DFT-PBE run on AlGaB2N4 [P3m1, no. 156] finished: a-axis length = 2.886 Å, c-axis length = 9.505 Å, calculated density = 4.224 g cm⁻³, mean nearest-neighbour distance = 1.655 Å, shortest interatomic distance = 1.513 Å
DFT-PBE run on Cu2O (cuprous oxide) [Pn-3m, no. 224] finished: a-axis length = 4.295 Å; vs experimental value: a = 4.27 Å (cuprite, 299 K)
DFT-PBE run on SiO2 (silica) [C2, no. 5] finished: a-axis length = 7.662 Å, b-axis length = 12.05 Å, c-axis length = 4.959 Å
PBE+D3(BJ) run on BiSbSe2I2 [Pmn21, no. 31], point defect As_{Se} (next to 1 Bi and 2 Sb), 1-in-8 replacement finished: a-axis length = 4.128 Å, b-axis length = 8.676 Å, c-axis length = 10.46 Å, average distance from the impurity site to the 3 nearest atoms = 2.772 Å, relative variation of the volume per atom = -0.350 %
DFT-PBEsol run on Al2GaP3 [P3m1, no. 156] finished: a-axis length = 3.861 Å, c-axis length = 9.456 Å
DFT-r2SCAN run on AlGaInAs3 [P3m1, no. 156] finished: a-axis length = 4.109 Å, c-axis length = 10.10 Å
DFT-PBEsol run on PdZnAl4 [R-3m] finished: a-axis length = 4.159 Å, c-axis length = 20.56 Å
DFT-PBE run on MgGaAlO4 [R3m, no. 160] finished: a-axis length = 3.174 Å, c-axis length = 25.60 Å, calculated density = 4.128 g cm⁻³, mean nearest-neighbour distance = 1.946 Å, shortest interatomic distance = 1.832 Å